{"formula": "Cr₃Te₄", "sg": "R-3", "case": "at the lattice parameters of Mo₃Te₄", "xc": "PET-OMat-S (machine-learned potential)", "C44 [GPa]": 19.59, "Poisson's ratio from the Hill-averaged bulk and shear moduli": 0.165, "v_L (polycrystal) [km s⁻¹]": 2.428, "polycrystalline shear wave velocity [km s⁻¹]": 1.538, "Debye temperature from elastic constants [K]": 169.8}
{"formula": "Pd₃IrTe₆", "sg": "Cm", "xc": "GGA-PBEsol", "average volume per atom [Å3/atom]": 23.1}
{"formula": "Li₇Al", "sg": "P-1", "xc": "HISS", "density of states within about 0.2 eV of the Fermi energy [states/eV per atom]": 0.295}
{"formula": "Ge3Sn2C3", "sg": "P-6m2", "xc": "r2SCAN+rVV10", "density of states within about 0.2 eV of the Fermi energy [states/eV per atom]": 0.333}